{"compound": "IrNiSi₂", "space_group": "Pmn2₁, #31", "method": "LAK", "remark": "doubtful: it includes the strain energy of another functional's geometry", "enthalpy of formation [eV atom⁻¹]": -0.55}
{"compound": "SnHfO₄", "space_group": "Cmmm, #65", "system": "constrained to the SnGeO₄ lattice", "method": "GGA-PBEsol", "avg. NN distance r_NN [angstrom]": 1.972, "Hf-site bond length averaged over the 6 nearest neighbours [angstrom]": 1.999}